Task: estimate the r2SCAN+rVV10 result for the reaction O-H* + CoCp2 → O-Co(C5H5)* + CpH (first ligand exchange) on hydroxylated α-Al₂O₃(0001) surface (15.3 bridging OH nm⁻²) (cell cross-section 1.37 nm² parallel to the surface) (remark: not checked against measurements; includes a rearrangement after desorption; its electronic state is in doubt).
Answer: energy cost of desorbing the gaseous product from the surface -0.40 eV